{"formula": "monoclinic Cs₂H₄AsPO₈", "sg": "C2", "xc": "MGGAC", "theoretical band gap [eV]": 5.6}
{"formula": "Ba2CoNaN", "sg": "P4/mmm", "xc": "DFT-r2SCAN", "lattice constant a [Å]": 5.942, "lattice constant c [Å]": 3.565, "density [g/cm³]": 4.889, "mean distance to the nearest neighbour [Å]": 2.594, "mean distance from Ba to its 2 nearest neighbours [Å]": 2.971}
{"formula": "MnFe3Co", "sg": "Imm2", "case": "(110) surface, 4.0 Å film", "xc": "PBEsol+DMFT", "largest lasting moment of a d shell in the paramagnet [μB]": 2.873, "largest instantaneous moment of a d shell [μB]": 3.246}
{"formula": "Zr8Zn3CdO2", "sg": "P1", "xc": "r2SCAN+D3(BJ)-ATM", "density of states within about 0.4 eV of the Fermi level [states/eV per atom]": 0.716}
{"formula": "L12 PdCu₃", "sg": "Pm3̄m", "case": "platinum replacing copper, 1 in 24", "xc": "DFT-r2SCAN", "density of states within about 0.4 eV of the Fermi level [states/eV per atom]": 0.390}
{"formula": "trigonal intermetallic YNb₃Fe₈", "sg": "P3m1", "case": "neutral vacant niobium site (next to 12 Fe and 4 Nb), 36-atom cell", "xc": "DFT-PBEsol", "density of states within about 0.4 eV of the Fermi level [states/eV per atom]": 1.202, "spin polarisation near the Fermi level [%]": -8.79, "net spin moment of the cell [μB]": 24.05, "largest spin moment on one atom [μB]": 1.558}
{"formula": "monoclinic Ga₃BNP₃", "sg": "Cm", "xc": "DFT-PBEsol", "energy of formation [eV per atom]": -0.3}
{"formula": "tetragonal intermetallic Zr₅IrGa₂", "sg": "I4/mmm", "xc": "DFT-r2SCAN", "energy of formation [eV per atom]": -0.5}
{"formula": "La2Ni3Si2", "sg": "C2/m", "case": "(001) surface, 11.9 Å film", "xc": "HSE12", "theoretical band gap [eV]": 0.0}
{"formula": "tetragonal intermetallic Ti₃Ni₂Al", "sg": "P4/mmm", "xc": "DFT-PBEsol", "volume [Å³ per atom]": 14}
{"formula": "monoclinic ordered Sn₀.₅Ge₀.₅Se", "sg": "P2₁/m", "case": "isolated sheet, 2 layers", "xc": "rVV10", "cleavage energy [J/m²]": 0.5}
{"formula": "tetragonal intermetallic RhPd₄Zn₅(1 0 1) slab", "sg": "P4/mmm", "case": "8.9 Å film", "xc": "HISS", "density of states within about 0.2 eV of the Fermi level [states/eV per atom]": 0.254}
{"formula": "orthorhombic Nb₄B₂SnS", "sg": "Amm2", "xc": "DFT-r2SCAN", "theoretical band gap [eV]": 0.0}
{"formula": "orthorhombic intermetallic W₂Pt₃Pd", "sg": "Pmm2", "xc": "mBEEF", "remark": "doubtful: it includes the strain energy of another functional's geometry", "energy of formation [eV per atom]": -0.3}
{"formula": "tetragonal intermetallic TaNbSn", "sg": "I4mm", "xc": "r2SCAN+SOC", "density of states within about 0.2 eV of the Fermi level [states/eV per atom]": 0.414, "mean Fermi velocity [10⁵ m/s]": 4.697}
{"formula": "orthorhombic intermetallic Nb₂Rh₃Ni₃", "sg": "Pmmm", "xc": "DFT-r2SCAN", "density of states within about 0.4 eV of the Fermi level [states/eV per atom]": 0.604}